Simulation summary

HSE06 run on CsKNa2Te2 (P4mm), V_K^×, 24 atoms per supercell finished: theoretical width of the largest electronic gap close to E_F = 2.662 eV, theoretical HOMO-LUMO energy gap ΔE_HL = 0.000 eV, net spin magnetization integrated over the cell = 1 μ_B, maximum spin magnetic moment on a single atom = 0.162 μ_B
MACE-MPA-0 (machine-learned potential) run on BaGa2Ge2 (P-3m1), (11-20) surface, 10.8 Å film finished: E_surf = 0.51 J/m^2